| compound | symmetry | case | method | formation energy [eV per atom] |
|---|---|---|---|---|
| Co2Ir2Rh | P4/n | 2 + 2 superlattice | r²SCAN | 0.04 |
| PdPtNi2Ge2 | P4mm | 1 + 1 superlattice | r²SCAN | -0.42 |
| tetragonal ordered ZnS0.5Te0.5 | #122 | - | PET-OMat-S (machine-learned potential) | -0.61 |
| VCrW6 | Pmmm | 1 + 1 superlattice | SevenNet-0 (machine-learned potential) | -0.10 |